Simulation summary

Task: estimate the RPBE//r2SCAN+rVV10 result for the etch reaction ZrF4(s) + NMe3(g) → ZrF4(NMe3)(g) of ZrF4 in its bulk form (space group C2/c) (remark: only r2SCAN+rVV10 has a lab check's verdict).
Answer: overall energy of reaction per atom etched -0.20 eV

Task: estimate the HSE06-D3(BJ)//r2SCAN+rVV10 result for the etch reaction GaF3(s) + 2 H2O(g) → GaF(OH)2(g) + 2 HF(g) of GaF3 in its bulk form (space group R-3c) (remark: only r2SCAN+rVV10 has a lab check's verdict).
Answer: overall energy of reaction per atom etched 2.88 eV

Task: estimate the RPBE//r2SCAN+rVV10 result for the etch reaction CuCl(s) + DME(g) → CuCl(DME)(g) (DME = 1,2-dimethoxyethane) of CuCl in its bulk form (space group F-43m) (remark: only r2SCAN+rVV10 has a lab check's verdict).
Answer: overall energy of reaction per atom etched 0.37 eV

Q: What does HSE06-D3(BJ)//r2SCAN+rVV10 give for the reaction Zr* + 4 F* + 4 HNMe2(g) → Zr vacancy + Zr(NMe2)4(g) + 4 HF(g) at a top Zr atom (originally bonded to 6 F; already out on the surface, 6.4 Å from its lattice site) on F-covered monoclinic ZrO2(-111), 18.0 F atoms/nm² (in a rebuilt form of the surface, 1.33 nm² cell) (remark: r2SCAN+rVV10 missed its lab check on which materials etch; the surface has many rebuilt forms, and lower ones may exist; the surface is metastable, as it has a lower form)?
A: The overall energy of reaction per atom etched is 7.09 eV.

Task: estimate the HSE06-D3(BJ)//r2SCAN+rVV10 result for the etch reaction ScF3(s) + 2 CH3SH(g) → ScF(SCH3)2(g) + 2 HF(g) of bulk ScF3 (space group Pm-3m) (remark: only r2SCAN+rVV10 has a lab check's verdict).
Answer: overall energy of reaction per atom etched 5.39 eV

Q: What does r2SCAN+rVV10 give for the reaction La* + 3 Cl* + 2 HI(g) → La vacancy + LaClI2(g) + 2 HCl(g) at a top La atom (originally bonded to 8 Cl) on LaCl3(10-10) (1.96 nm² cell) (remark: this method missed its lab check on which materials etch)?
A: The overall energy of reaction per atom etched is 4.97 eV.

Q: What does RPBE//r2SCAN+rVV10 give for the reaction Al* + 3 F* + H(Me2amd)(g) → Al vacancy + AlF2(Me2amd)(g) + HF(g) (Me2amd = N,N'-dimethylacetamidinate) at a top Al atom (originally bonded to 6 F) on α-AlF3(01-12) at the hexacoordinated surface site (1.92 nm² cell) (remark: r2SCAN+rVV10 missed its lab check on which materials etch)?
A: The overall energy of reaction per atom etched is 3.07 eV.